Formula	Symmetry	Functional	Result
RhSn3	Cmce, #64	r2SCAN	intensity reflection coefficient at 450 nm 58 %; intensity reflection coefficient at 550 nm 60 %; intensity reflection coefficient at 633 nm 60 %; intensity reflection coefficient at 650 nm 59 %
YIn3S6	P21/m, #11	r2SCAN	conduction-band effective mass 0.24 m0
Na3U2VSe6	C2/m, #12	r²SCAN shifted to the HSE06 gap	RI at 589 nm (along b) 2.00; n(589 nm) nearly ⊥ ab 2.47; refractive index at 589 nm in a direction 6° from the a axis 2.73
Rb3GaSb2	Ibam, #72	r²SCAN+rVV10	bulk elastic modulus 15 GPa